First-principles data

[DFT-PBEsol] Cs2ZnSi(010) (Cmcm), 15.5 Å film: WF = 2.15 eV
[DFT-r2SCAN] TiPtSi2(100) (Pmn21), 6.0 Å film: WF = 4.59 eV
[DFT-r2SCAN] RuO3(11-20) (P6322), 11.8 Å film: WF = 6.77 eV
[DFT-PBEsol] TiNbVIr, (110) surface slab, about 13 Å thick: WF = 4.49 eV
[DFT-r2SCAN] Ca2AgIn(100) (Pmma), 10.5 Å film: WF = 3.12 eV
[DFT-r2SCAN] RuRh5Al6(001) (Immm), 18.9 Å film: WF = 4.76 eV
[DFT-PBEsol] TiRu6Si5(010) (Cmmm), 6.2 Å film: WF = 4.97 eV
[DFT-r2SCAN] Pt6Cu5Al (Cmmm), (010) surface, 17.6 Å film: WF = 5.11 eV
[DFT-PBEsol] Ca2Pd6Ge3 (P-62m), (10-10) surface, 12.6 Å film: WF = 3.66 eV
[HSEsol] rhombohedral CaC6(10-10), 6.2 Å film (remark: doubtful): WF = 3.33 eV
[DFT-r2SCAN] MgYTl(10-10) (P-62m), 12.9 Å film: WF = 3.40 eV
[DFT-PBEsol] RhPt2Ga2(0001) (P-3m1), 10.4 Å film: WF = 4.97 eV
[HSEsol] La2PtPd, (11-20) film, about 8 Å thick ({110} on the underlying cubic axes) (remark: doubtful: this k-mesh is coarse for a metal): WF = 3.28 eV
[DFT-PBEsol] V2TiMoO8(010) (Immm), 9.8 Å film: WF = 4.88 eV
[DFT-PBEsol] GdAu2In (Fm-3m), (110) surface, 4.9 Å film: WF = 3.89 eV
[DFT-PBEsol] Mg5Pd(110) (P4/mmm), 9.1 Å film: WF = 3.78 eV
[DFT-PBEsol] D022 VPt3 (I4/mmm), (100) surface, 5.8 Å film: WF = 5.10 eV
[DFT-PBEsol] Mn5Ni(10-10) (P-62m), 7.4 Å film (remark: doubtful): WF = 3.82 eV
[DFT-r2SCAN] CsCl-type VTc(110), 6.3 Å film: WF = 4.82 eV
[DFT-HSE06] Ag5Al(10-10) (P-3m1), 10.0 Å film: WF = 4.14 eV
[DFT-PBEsol] YGeS(101) (P4/nmm), 10.3 Å film (remark: doubtful): WF = 4.28 eV
[HISS] CoCu4Al5 (C2/m), (010) surface, 8.0 Å film: WF = 4.76 eV
[GAM] Zr2Sn(101) (I4/mmm), 13.8 Å film: WF = 3.09 eV
[HSEsol] Ti2Rh3Cu, (10-10) film, about 7 Å thick ({211} on the underlying cubic axes): WF = 4.16 eV